{"compound": "two-atom system of uncharged Al and Sc in free space", "system": "lowest-energy state found, classical scattering from the repulsive branch, as a function of c.m. collision energy", "method": "scalar-relativistic Hartree-Fock", "remark": "not checked against measurements", "momentum transfer cross-section σ_mt at a collision energy of 100 eV [Å²]": 3.32, "momentum transfer cross-section σ_mt at a collision energy of 300 eV [Å²]": 1.77, "momentum transfer cross-section σ_mt at a collision energy of 1000 eV [Å²]": 0.764, "momentum transfer cross-section σ_mt at a collision energy of 3000 eV [Å²]": 0.334}
{"compound": "amorphous oxide with a metal composition of In:Ga:Zn = 2:1:1", "system": "Zn atom (bonded to 4 O at 1.92 to 2.01 Å), sample 3, generated by quenching, no defect introduced", "method": "r²SCAN with semicore states", "remark": "such values missed their lab check; a learned potential made the glass", "⁶⁷Zn quadrupolar coupling constant C_Q [MHz]": 26.7}
{"compound": "the gas-phase ligand exchange Rh(hfac)(CO)2 + Al(CH3)3 → Rh(CH3)(CO)2 + Al(hfac)(CH3)2", "system": "hfac: hexafluoroacetylacetonate", "method": "ωB97X-D3(BJ)", "length of the newly formed Rh–C bond in the first product [Å]": 2.04, "Mayer bond index for the Rh-C bond formed in the first product": 0.86, "Hirshfeld charge of Rh in the first product [e]": 0.23, "Al-O distance (new bond, second product) [Å]": 1.88, "BO_Mayer(Al–O) of the new bond in product 2": 1.23, "Hirshfeld charge on Al in the second product [e]": 0.52}
{"compound": "an isolated pair of neutral Mg and Sc atoms", "system": "lowest electronic state found, spin-unrestricted", "method": "scalar-relativistic CCSD(T)", "remark": "unlike r2SCAN's", "net number of unpaired spins at a separation of 0.9 Å": 1, "net number of unpaired spins at a separation of 1.8 Å": 3, "net number of unpaired spins at a separation of 2 Å": 3}
{"compound": "Mo", "space_group": "Im-3m", "system": "free-standing (100) nanofilm (thickness 1.1 nm), slab of 7 atomic layers, ordered F adlayer (10.1 atoms/nm²) on the top surface, 300 K, transport along [001]", "method": "RPBE on rescaled r²SCAN geometries", "remark": "not checked against measurements; for the clean film: functionals differ widely on its moments", "ballistic conductance relative to the clean film along the same crystal direction": 0.886}
{"compound": "amorphous InGaZnO4", "system": "O atom (of a hydroxyl; neighbours Ga at 1.91 Å (which has 4 O), In at 2.21 Å (6 O); H at 0.974 Å; 0.97 Å from the defect) at interstitial H (charge -1; as a hydroxyl; nearest metals Ga at 2.5 Å, Ga at 2.7 Å, In at 2.7 Å, Zn at 2.7 Å and Ga at 2.8 Å)", "method": "r2SCAN meta-GGA", "remark": "not checked against measurements; a learned potential made the glass; it may ionize in a larger cell; metals trap two of the electrons, and in HSE06 such forms are almost never as stable as charge +1; includes a lasting rearrangement of the glass; without the cell's charged background, about 0.2 eV higher per unit of positive charge; with the core hole its sign may differ", "initial-state oxygen 1s core-electron binding energy minus its mean value in the film without defects [eV]": 0.93, "initial-state chemical shift of the O 1s XPS binding energy from the same atom's defect-free value [eV]": 0.69}
{"compound": "pristine anatase TiO2(101)", "system": "reaction HfCl4 → HfCl3* + Cl* (dissociative adsorption), 1.16 nm² surface cell", "method": "r²SCAN+rVV10", "remark": "not checked against measurements", "E_ads of the unreacted molecule (negative = bound) [eV]": -2.64, "reaction energy ΔE, separated reactants → product [eV]": -1.92, "reaction energy ΔE, separated reactants → product, at the most favorable site found [eV]": -2.17}
{"compound": "Rh(C2H4)Cp adsorbed on Al/Rh-terminated RhAl(110)", "method": "rev-vdW-DF2", "shortest Rh–Al bond length between adsorbate and surface [Å]": 2.36, "shortest adsorbate-surface Rh-Rh bond length [Å]": 2.82, "shortest C–Rh bond length between adsorbate and surface [Å]": 2.30, "shortest C–Al bond length between adsorbate and surface [Å]": 2.37, "longest Rh-C bond length in the adsorbate [Å]": 2.33, "largest C-C bond length inside the adsorbate [Å]": 1.49}